## ZnSb2O4 (C2/m, #12)
r²SCAN+rVV10 results
calculated direct band gap: 2.23 eV

## ScMoC2 (20-21) (P63/mmc, #194)
r2SCAN results
remark: perhaps lowered by a distortion
surface formation energy: 2.20 J m⁻²

## Ta3NbMo2C2N4 (P3m1)
r2SCAN results
incompressibility: 351 GPa

## Cs2RbGaOS2 (P21/c, #14)
DD-r²SCANH with spin-orbit coupling results
smallest vertical gap relative to the band gap Eg, both from DD-r2SCANH: 0.09 eV

## NbSiO4 (I41/amd, #141), temperature: 300
Boltzmann equation in r²SCAN results
remark: without scattering by spins
Tr(κL)/3 at 300 K from DFT (r2SCAN) and the Boltzmann transport equation: 21.20 W m-1 K-1
minimum over directions of the r2SCAN lattice thermal conductivity (LTC) at 300 K: 17.8 W m-1 K-1
ratio of κL in the most conductive direction to that in the least conductive at 300 K (Boltzmann transport, r²SCAN): 1.56

## LaYGa2O6 (Pmc21, #26)
HSE06 results
magnetization M: 0.00 Bohr magnetons per atom

## MoH2 (Fm-3m), (111) surface
r2SCAN results
surface formation energy: 1.12 J m⁻²

## Ti4GeB4N (P63/mmc, #194)
PBEsol results
electrical resistivity at 300 K: 35.7 uOhm cm

## CsAg3Hg2SnAs4Te2Se10 (C2, #5)
r²SCAN+rVV10 results
Young modulus: 23 GPa

## ReAlSi (I4mm), (103) surface
r2SCAN results
remark: may be polar
surface formation energy: 2.69 J m⁻²

## Zr2Os3Sb2 (R3m, #160)
r2SCAN results
calculated density: 12.66 g/cm³
decomposition energy (negative if stable): 92 meV atom⁻¹
cohesive energy Ec: 6.21 eV per atom

## Ti4ZnB6 (Cmmm, #65)
PBEsol results
logarithmic average phonon frequency ω_log: 47.0 meV
twice the first moment of the Eliashberg function α²F(ω): 642 meV²